Computed values

At the RPA, on RPBE's structures level, the (010) face of TiGaSi (titanium gallium silicide) (space group #63) (sites: 1) shows a RPA adsorption energy of F of -1.70 eV.
According to r²SCAN, KCu3Se2 (space group C2/m) has a magnetic moment per atom of 0.00 Bohr magnetons per atom.
At the r²SCAN+rVV10 level, the (001) surface of stannite Cu2ZnSiTe4 (space group I-42m) shows an E_vac − E_VBM of 4.68 eV.
According to derived from HSE06, and from the study of doping limits (r²SCAN+rVV10, against HSE06's band edges), HgZn2Se3 (space group Cc) has an energy span from the hole-doping limit to the electron-doping limit of 1.83 eV.
At the r²SCAN level, the (101) face of TiNiIr2 intermetallic (space group #123) (without spin polarization) shows a γ_surf of 2.90 J m⁻².
At the r²SCAN level, the (301) face of VPt8 intermetallic (space group #139) shows a γ_surf of 1.81 J m⁻².
According to HSE06, Rb2Pt(IO3)6 (space group #148) has a computed VBM–CBM gap of 4.06 eV.
According to HSEsol, BiIn31Se32S16 (space group Cm) has an enthalpy of formation of -0.59 eV per atom.
According to r²SCAN+rVV10, a Bi2O2Se(103) slab (space group #139) has a γ_surf of 0.68 J m⁻².
At the HSE06 level, LiAg23S8F8 (space group #1) shows a computed direct band gap of 1.63 eV.
According to r²SCAN, Li2Ga2GeS6 (space group Fdd2) has a ρ_calc of 2.89 g/cm^3, an energy relative to competing phases of 33 meV per atom and an energy of cohesion of 3.71 eV per atom.
At the r²SCAN level, NaTbO2 (sodium terbium oxide) (space group #141) shows a conduction-band density of states effective mass of 0.45 mₑ, a valence-band DOS effective mass of 8.58 mₑ, a closest approach in energy of the next band to the lowest conduction band in the vicinity of the CBM of 0.02 eV, a minimum directional electron effective mass of 0.40 mₑ, an electron effective mass in the heaviest direction of 0.46 mₑ and an energy separation between the CBM and the opposite-spin conduction band edge of 0.00 eV.
At the r²SCAN+rVV10 level, Hg2Cd2ZnSe5 (space group I-4m2) shows a B_0 of 55 GPa.
According to r²SCAN, Na2Y2(PO4)2(SO4) (space group #9) has an atomic volume of 14.6 Å3/atom.
According to HSE06+D3, SbTe16Se7O56 (space group #8) has an atomic volume of 15.1 Å3/atom.
At the HSE06 level, LiPa3O8 (lithium protactinium oxide) (space group #221) shows a computed VBM–CBM gap of 4.07 eV.